Calculated properties

Q: What does PBE+D3(BJ) give for VSn2Se6 (space group P-3m1)?
A: The DOS within ~0.2 eV of E_F is 0.365 states/eV per atom, the spin polarization near the Fermi level is 69.04 % and the maximum atom-resolved spin moment is 1.450 μ_B.

Task: estimate the PBEsol result for Nb3Mo3AgAl (space group Pmm2).
Answer: DOS within ~0.2 eV of E_F 1.054 states/eV per atom